Q: What does GGA-PBEsol give for Cs₂PdI₆ (I4/mmm, no. 139) (under biaxial strain of +0.5% in the (001) plane)?
A: The lowest optical phonon at the zone centre (negative if imaginary) is 13.54 cm⁻¹.